Task: estimate the HSE06 (partly with r2SCAN force constants) + T-matrix and Boltzmann transport result for a substitutional Sb impurity at the Al site in cubic aluminum monophosphide ([defect] = 1×10²⁰ cm⁻³, q = +2, ignoring scattering from mobile carriers) (remark: the same calculation in r2SCAN missed its lab check on dopants that give free carriers).
Answer: average phonon-defect scattering rate at 1 THz due to the mass difference only 0.52 ns⁻¹, average phonon-defect scattering rate at 1.5 THz due to the mass difference only 4.2 ns⁻¹, average phonon-defect scattering rate at 2 THz due to the mass difference only 30 ns⁻¹, average phonon-defect scattering rate at 3 THz due to the mass difference only 200 ns⁻¹, average phonon-defect scattering rate at 4 THz due to the mass difference only 70 ns⁻¹ and average phonon-defect scattering rate at 6 THz due to the mass difference only 56 ns⁻¹

Q: What does r2SCAN+rVV10 give for Cu adatom on free-standing 1L 1H-MoTe2 with one top-face Te atom exchanged for O (saddle-point geometry for through-sheet diffusion)?
A: The h above the central plane of the sheet is 0.16 Å, the Bader charge of Cu is -0.07 e, the μ_Cu (Hirshfeld) is 0.10 μB, the total magnetic moment is 1 μB, the shortest copper–molybdenum distance is 2.36 Å and the shortest copper–tellurium distance is 2.54 Å.

Task: estimate the detailed balance with unit sticking on rev-vdW-DF2 result for Ni(acac)2(ads) on Ni(111) (acac: acetylacetonate) (remark: this method missed its lab check on binding energies).
Answer: log10(k_des/s⁻¹) at 200 °C -2.7, log10(k_des/s⁻¹) at 300 °C 1.5 and log10(k_des/s⁻¹) at 400 °C 4.3

Task: estimate the CCSD(T)//PBE0-D3(BJ) result for the gas-phase reaction GeCl3(OPh) → GeCl3 + OPh (remark: not checked against measurements).
Answer: ΔH_diss(298 K) of the bond 293.1 kJ/mol

Task: estimate the B2GP-PLYP-D3(BJ)//ωB97X-D3(BJ) result for the gas-phase dissociative electron attachment e⁻ + IrCp(C2Me2) → IrCp⁻ + MeC≡CMe (C2Me2: 2-butyne) (remark: not checked against measurements).
Answer: thermodynamic threshold (T = 0 K) 3.49 eV

Q: What does LAK ΔSCF on r2SCAN geometries give for a Zn atom (neighbours O at 1.84, 1.93, 1.97 and 2.12 Å; nearest metal In at 2.85 Å; 3.42 Å from the defect) at interstitial H (charge +1; as a hydroxyl; nearest metals In at 2.5 Å, In at 2.7 Å, In at 2.8 Å, Zn at 2.8 Å and In at 2.9 Å) in amorphous indium gallium zinc oxide with an atomic ratio of In:Ga:Zn = 2:1:2 (remark: not checked against measurements; a learned potential made the glass; includes a lasting rearrangement of the glass; without the cell's charged background, about 0.2 eV higher per unit of positive charge)?
A: The ΔBE(Zn 2p) relative to the Zn mean in the defect-free film is -0.46 eV.

Q: What does a collision-limit estimate on CCSD(T)//PBE0-D3(BJ) give for the gas-phase reaction AlH3(C2H4) → AlH3 + C2H4 (remark: not checked against measurements)?
A: The log10 of the upper-bound first-order rate constant (s⁻¹) in the high-pressure limit at 200 °C is 11.9, the log10 of the upper-bound first-order rate constant (s⁻¹) in the high-pressure limit at 300 °C is 12.6 and the log10 of the upper-bound first-order rate constant (s⁻¹) in the high-pressure limit at 400 °C is 13.0.

Q: What does harmonic transition-state theory on RPBE//rev-vdW-DF2 give for the reaction CH3* → CH2* + H* on Al-terminated RuAl(100) precovered with 5.6 CH3 per nm² (1.07 nm² cell) (remark: the layer rearranges into a higher form than its reference, and a lower one may exist)?
A: The log10 of the rate constant of the forward reaction in s⁻¹ at 200 °C is -4.9, the log10 of the rate constant of the forward reaction in s⁻¹ at 300 °C is -1.9 and the log10 of the rate constant of the forward reaction in s⁻¹ at 400 °C is 0.3.

Task: estimate the rev-vdW-DF2 result for splitting of chemisorbed SiHCl2 into adsorbed SiHCl and a chlorine adatom on Si-terminated TaSi2(10-12) (remark: not checked against measurements).
Answer: reaction energy for separately adsorbed reactants and products -0.55 eV

Q: What does rev-vdW-DF2 give for the reaction CH3* + O* → CH2* + OH* on W(110) (remark: not checked against measurements)?
A: The reaction energy for separately adsorbed reactants and products is 0.86 eV.

Task: estimate the PBEsol result for the band of the Si-H stretch of SiH bonded to three Si (3 modes per cell) at the reacting site after the step AsH3(g) → AsH2* + H* (at two bonded surface atoms (bare Si and bare Si)) on otherwise H-covered Si(110) (1.3 nm² cell) (remark: the product may have lower forms).
Answer: intensity-weighted band centre (harmonic) 2085 cm^-1

Task: estimate the a collision-limit estimate on ωB97M-V//PBE0-D3(BJ) result for the gas-phase reaction SnMe2Cl2 → SnMeCl2 + Me (remark: not checked against measurements).
Answer: log10 of the upper-bound first-order rate constant (s⁻¹) in the high-pressure limit at 200 °C -13.1, log10 of the upper-bound first-order rate constant (s⁻¹) in the high-pressure limit at 300 °C -7.5 and log10 of the upper-bound first-order rate constant (s⁻¹) in the high-pressure limit at 400 °C -3.7

Task: estimate the B2GP-PLYP-D3(BJ)//ωB97X-D3(BJ) result for the gas-phase bond fission of TiOBr yielding TiBr + O (remark: not checked against measurements).
Answer: ΔE_diss(0 K) 7.20 eV

Task: estimate the harmonic transition-state theory on optB88-vdW//rev-vdW-DF2 result for splitting of chemisorbed CHCHN into adsorbed C2H2 and a nitrogen adatom on Si-terminated NiSi2(111) (remark: the same calculation in rev-vdW-DF2 missed its lab check on barriers; the surface itself rearranges).
Answer: log10 of the rate constant of the forward reaction in s⁻¹ at 200 °C -6.2, log10 of the rate constant of the forward reaction in s⁻¹ at 300 °C -2.9, log10 of the rate constant of the forward reaction in s⁻¹ at 400 °C -0.5 and log10 of the reverse rate constant in s⁻¹ at 300 °C, per site at unit coverages 6.1

Task: estimate the r²SCAN result for a substitutional Mn impurity at the Zr site in monoclinic zirconium oxide (lowest-energy configuration for each charge state) (remark: the supercell may bias an open shell's anisotropy; not checked against measurements).
Answer: algebraically smallest eigenvalue of P_ij, the elastic dipole tensor, in the 0 charge state (positive if the crystal expands) -16.9 eV, second-largest principal component of the elastic dipole tensor for charge state 0 (positive if the defect expands the lattice) -6.1 eV and P_1 in the 0 charge state (elastic dipole principal values ordered P_1 ≥ P_2 ≥ P_3, positive for dilatation of the crystal) -1.4 eV

Task: estimate the B3LYP-D4/C-PCM result for the aqueous cleavage of the Si-N bond of Si(NH2)3-NHSiH3 (a cluster model of silicon nitride) by NH3 (3 further explicit waters, etchant at 1 mol/L, associative path) (remark: this method missed its lab check; ωB97M-V's Si-N barriers are far below those from measured etch rates).
Answer: free energy difference at 25 °C between the two points that fix the ωB97M-V barrier (upper minus lower) 113.5 kJ/mol

Task: estimate the r2SCAN with HSE06 band edges result for a substitutional Pd impurity at the Al site in AlAs (aluminium arsenide) (chemical potentials referenced to the elemental phases) (remark: not checked against measurements).
Answer: defect formation energy at mid-gap 2.69 eV and thermodynamically stable charge state at E_F = E_VBM + E_g/2 -1 e

Task: estimate the r2SCAN+rVV10 result for the reaction AlBr* + 2 F* → AlF2Br(g) at the added Al atom (originally bonded to 5 F) on defective α-AlF3(01-12) surface with one AlF3 added as an ad-unit (1.92 nm² surface cell) (remark: not checked against measurements).
Answer: E_des of the etch product 3.37 eV

Q: What does PBE0-D3(BJ)//ωB97X-D3(BJ) give for the gas-phase dissociative electron attachment e⁻ + Si(CH2Ph)F3 → Si(CH2Ph)F2⁻ + F (remark: not checked against measurements)?
A: The thermodynamic threshold (T = 0 K) is 4.91 eV.

Q: What does RPBE//rev-vdW-DF2 give for the reaction N2* → 2 N* on N/Ti-terminated TiN(100) (remark: not checked against measurements)?
A: The reaction energy for separately adsorbed reactants and products is 2.89 eV.

Task: estimate the r2SCAN+rVV10 result for antipolar orthorhombic Pbca Hf0.25Zr0.75O2 with 6.25% uncompensated O vacancies on the O sites (zero pressure, one Zr24Hf8O60 SQS).
Answer: average AIM (Bader) charge of Hf 2.73 e, average AIM (Bader) charge of Zr 2.48 e and average AIM (Bader) charge of O -1.36 e

Task: estimate the DD-r2SCAN result for interstitial Fe in β-trisilicon tetranitride (total magnetization (μB): 2 for q = -2, 1 for q = -3) (remark: the same atoms are lower as another defect; may be a broken-symmetry spin state; the carrier changes its orbital on the way; such barriers missed their lab check, and real ones can be far lower).
Answer: non-radiative electron-capture barrier by Marcus theory, starting from charge state -2 0.02 eV

Task: estimate the harmonic transition-state theory on RPBE//rev-vdW-DF2 result for the reaction SiF3* → SiF2* + F* on Si-terminated MnP-type RhSi(011) (axes b < a < c).
Answer: log10 of the rate constant of the forward reaction in s⁻¹ at 200 °C 10.5, log10 of the rate constant of the forward reaction in s⁻¹ at 300 °C 10.8, log10 of the rate constant of the forward reaction in s⁻¹ at 400 °C 11.1 and log10 of the reverse rate constant in s⁻¹ at 300 °C, per site at unit coverages 7.2

Q: What does rev-vdW-DF2 give for a 2-atom Rh cluster on chlorinated monoclinic HfO2(-111), with 2.3 terminal Cl and 6.9 bridging Cl per nm² (minimum-energy geometry found, adsorbate–surface reaction allowed) (remark: the same calculation in r2SCAN+rVV10 missed its lab check; may include a change of the surface itself; an atom lies within the surface; it reacts with the surface, and a lower structure may well be missing)?
A: The binding energy per atom relative to isolated adatoms (positive = bound) is 0.55 eV.

Task: estimate the r2SCAN+rVV10 result for the reaction Zn (adatom) + Ga (top layer) → Zn (top layer) + Ga (adatom) (an adatom's exchange into the top layer) on clean GaN(11-20) surface (1.14 nm² surface cell) (remark: not checked against measurements).
Answer: activation energy 1.84 eV and reverse barrier 1.47 eV

Task: estimate the harmonic transition-state theory on rev-vdW-DF2 result for the surface reaction Ir(CH2CHCH2)2_ads → Ir(CH2CHCH2)(CH2CHCH)_ads + H_ads on IrAl(110), Al/Ir termination (remark: this method missed its lab check on barriers).
Answer: log10 of the reverse rate constant in s⁻¹ at 300 °C, per site at unit coverages 3.1

Q: What does harmonic transition-state theory on optB88-vdW//rev-vdW-DF2 give for splitting of chemisorbed AlClF into adsorbed AlCl and a fluorine adatom on Al-terminated Al3Ta(110) (remark: the same calculation in rev-vdW-DF2 missed its lab check on barriers)?
A: The log10 of the rate constant of the forward reaction in s⁻¹ at 200 °C is 6.0, the log10 of the rate constant of the forward reaction in s⁻¹ at 300 °C is 7.3, the log10 of the rate constant of the forward reaction in s⁻¹ at 400 °C is 8.1 and the log10 of the reverse rate constant in s⁻¹ at 300 °C, per site at unit coverages is 12.8.

Task: estimate the RPBE//rev-vdW-DF2 result for the reaction Cu(iPr-amd)* → Cu* + iPr-amd* on Al-terminated θ-CuAl2(001) precovered with 15.9 Al per nm² (1.83 nm² cell, iPr-amd: N,N'-diisopropylacetamidinate) (remark: the barrier may be too high, as the path starts above the reactants' lowest state; the saddle has no imaginary mode on a rigid slab).
Answer: activation energy from the adsorbed reactant 0.28 eV, energy of the activated complex relative to the reactant in the gas phase -2.86 eV and E_TS(covered) − E_TS(clean), both relative to the gas phase -0.76 eV

Task: estimate the r²SCAN result for an O atom (bonded to 1 In, 1 Ga and 2 Zn; 3.90 Å from the defect) at interstitial H (charge -1; as a hydroxyl; nearest metals Zn at 2.4 Å, Zn at 2.5 Å, In at 2.6 Å, In at 2.6 Å and In at 2.7 Å) in amorphous indium gallium zinc oxide with an atomic ratio of In:Ga:Zn = 2:1:3 (remark: not checked against measurements; a learned potential made the glass; metals trap two of the electrons, and in HSE06 such forms are almost never as stable as charge +1; includes a lasting rearrangement of the glass; without the cell's charged background, about 0.2 eV higher per unit of positive charge; with the core hole its sign may differ).
Answer: initial-state chemical shift of the O 1s binding energy from its mean in the defect-free film 0.41 eV and initial-state chemical shift of the O 1s XPS binding energy from the same atom's defect-free value 0.11 eV

Task: estimate the ωB97M-V/SMD//B3LYP-D4 with no outer waters result for aqueous [Co(C2H7NO)(OH)(H2O)3]⁺ (octahedral, quartet, ligand bound by 1 alcohol OH and 1 amine N, protonated at coordinated alcohol O; ligand, in any protonation state: ethanolamine).
Answer: ligand amine N–Co Wiberg bond order 0.21, Wiberg bond order from Co to the ligand's alcohol OH 0.12, Wiberg bond index (WBI) between Co and the hydroxo ligand 0.34, smallest Co–O(water) Wiberg bond index (WBI) 0.12 and max. WBI(Co–OH2) 0.13

Task: estimate the HSE06 (relaxed in HSE06) + transition-state theory with r2SCAN prefactors result for oxygen vacancy in 2:3:1 amorphous In-Ga-Zn oxide (In:Ga:Zn cation ratio) (simulation cell of 174 atoms, sample ID 6) (remark: a learned potential made the glass; not checked against measurements; a lower path may be missing).
Answer: trap-limited defect diffusivity at 100 °C as log10(D in cm²/s), E_F at the CBM, trapping in charge state 0 -24.8, trap-limited defect diffusivity at 200 °C as log10(D in cm²/s), E_F at the CBM, trapping in charge state 0 -19.9, trap-limited defect diffusivity at 300 °C as log10(D in cm²/s), E_F at the CBM, trapping in charge state 0 -16.7 and trap-limited defect diffusivity at 400 °C as log10(D in cm²/s), E_F at the CBM, trapping in charge state 0 -14.4

Task: estimate the LDA result for wurtzite-structure AlN containing 16.7 at.% calcium and 16.7 at.% hafnium relative to total cations ((0001)-oriented film at -3% biaxial strain, single Al32Ca8Hf8N48 special quasirandom structure) (remark: not checked against measurements).
Answer: c-axis longitudinal speed of sound under open-circuit conditions 7.74 km/s